{"compound": "interfacial V in the Ru(0001)/Ti-TiN(111) coincidence interface (Ti-terminated TiN)", "system": "Γ = 1/1.01 atoms/nm², 16:13 interface supercell, twisted by 13.9°, TiN lattice strained 0.3% and 0.3%", "method": "RPBE", "remark": "not checked against measurements; an idealized interface, with no sites tried inside the TiN", "solute binding energy at the most stable site relative to a substitutional site in bulk Ru, negative if bound [eV]": -0.12}
{"compound": "Nb at the [1-100](11-23) STGB in hcp Ru (tilt axis [1-100], boundary plane (11-23))", "system": "segregation site: most open Ru, boundary area per solute atom = 0.83 nm²", "method": "r²SCAN", "remark": "this method missed its lab check", "segregation energy relative to a substitutional site in bulk Ru (negative = favorable segregation) [eV]": -0.90}
{"compound": "Re at the coincidence interface of Ru(0001) with O-terminated α-quartz SiO2(0001)", "system": "substituting for Ru 0.7 Å from the interface plane, one solute atom per 0.82 nm², matched at 13:4 surface cells, rotated by 13.9°, SiO2 strained by -0.9% and -0.9%", "method": "r²SCAN", "remark": "not checked against measurements; an idealized interface, with no sites tried inside the SiO2", "segregation energy relative to a substitutional site in bulk Ru (negative = favorable segregation) [eV]": -0.25}
{"compound": "Ta-segregated Ru(0001)/TaN(0001) coincidence interface, with TaN in the WC prototype and N-terminated", "system": "substitutional solute on the Ru sublattice at 1.0 Å from the interfacial plane, 1.01 nm² per solute, 16:13 supercell matching, rotation 13.9°, in-plane strain in TaN of 2.2% and 2.2%", "method": "r²SCAN", "remark": "not checked against measurements; an idealized interface, with no sites tried inside the TaN", "segregation energy relative to a substitutional site in bulk Ru (negative = favorable segregation) [eV]": -0.60}